Simulation summary

amorphous InGaZnO4, Ga atom (bonded to 4 O; 2.96 Å from the defect) at an O vacancy (charge 0; the missing O was bonded to 1 In and 2 Ga; nearest metals Ga at 1.9 Å, In at 2.2 Å, Ga at 3.0 Å, In at 3.0 Å and Zn at 3.5 Å); r2SCAN meta-GGA (remark: such values missed their lab check; a learned potential made the glass; includes a lasting rearrangement of the glass); ⁷¹Ga quadrupolar coupling constant C_Q: -26.5 MHz; quadrupole asymmetry parameter η: 0.73
quartz (silica) (P3_221, No. 154), magnesium–phosphorus complex (Mg_Si–P_Si), charge 0, spin 1/2, about C1 symmetry, nucleus: O with 1 Si at 1.65 Å and 1 Mg at 1.99 Å, with the most spin; DD-PBE0 on HSE06 geometries (remark: HSE06, which gave the structure, may spread the hole too far); isotropic ¹⁷O hyperfine constant A_iso: -56.1 MHz; ¹⁷O anisotropic HFCC A_aniso (A∥ = A_iso + 2A_aniso): -134 MHz; oxygen-17 quadrupole coupling constant (QCC): -15.4 MHz; atomic spin population (Voronoi partitioning): 0.904 electrons